Compound  System  Theory  Remark  Transition level above valence band of Si (0/-1) [eV]
interstitial H atom close to the interface between SiO₂ and Si(001) (model no. 2)  d = 1.1 Å into Si from interface 1, 2-fold Si coordination for q = +1, 1-fold for q = -1  r2SCAN meta-GGA  one site in one model; a metastable level in HSE06; includes a wider rearrangement of the stack; its depth differs with its charge; the same calculation in HSE06 missed its lab check  0.53